formula	space group	case	method	⁶⁷Zn electric quadrupole coupling e²qQ/h [MHz]	atomic spin population (Voronoi partitioning) [electrons]
wurtzite ZnO	P63mc	C on O's site, charge 0, spin 1, about C1 symmetry, nucleus: Zn with 3 O at 1.96 to 2.01 Å and 1 C at 2.01 Å, 2.01 Å from the atom with the most spin	r²SCAN on HSE06 geometries	5.44	0.092
IGZO	P2/m, No. 10	N dopant on an O site next to a Si dopant on a Ga site (NO–SiGa), Ga and Zn ordered in rows, charge +1, spin 1/2, on the O site with 2 Ga and 2 Zn at a mean 2.03 Å, about C1 symmetry, nucleus: Zn with 4 O at 1.94 to 1.98 Å, 2.59 Å from the atom with the most spin	PBEsol on HSE06 geometries	-6.62	0.019